| Compound | Symmetry | Theory | Formation energy from the elements [eV atom⁻¹] |
|---|---|---|---|
| Rb3AuBr2 | I4/mmm | HSE06 | -1.35 |